With r2SCAN, we obtain for La3PdPt2Pb3 (space group P-62m) a plasma energy ħω_p of 2.66 eV, a root-mean-square Fermi velocity of 3.97 ×10⁵ m/s, a ρ·λ of 29.1 ×10⁻¹⁶ Ω m², a lowest plasma frequency ωp of 2.29 eV, a max. plasma freq. of 3.27 eV and a figure of merit ρλ along the optimal transport axis of 19.0 ×10⁻¹⁶ Ω m². With r2SCAN+rVV10, we obtain for Ca2FeRuB2 (space group P-4m2) a plasma energy ħω_p of 2.57 eV, a root-mean-square Fermi velocity of 3.83 ×10⁵ m/s, a ρ·λ of 30.6 ×10⁻¹⁶ Ω m², a lowest plasma frequency ωp of 0.88 eV, a max. plasma freq. of 3.09 eV and a figure of merit ρλ along the optimal transport axis of 21.6 ×10⁻¹⁶ Ω m². With r2SCAN, we obtain for SrYPt2 (space group P4/mmm) a plasma energy ħω_p of 5.46 eV, a root-mean-square Fermi velocity of 7.68 ×10⁵ m/s, a ρ·λ of 13.4 ×10⁻¹⁶ Ω m², a lowest plasma frequency ωp of 5.28 eV, a max. plasma freq. of 5.54 eV and a figure of merit ρλ along the optimal transport axis of 13.3 ×10⁻¹⁶ Ω m². With r2SCAN+rVV10, we obtain for Fr2EuAgBr6 (space group Fm-3m) a plasma energy ħω_p of 0.99 eV, a root-mean-square Fermi velocity of 1.72 ×10⁵ m/s, a ρ·λ of 97.3 ×10⁻¹⁶ Ω m² and a transport spin polarisation of 100 %.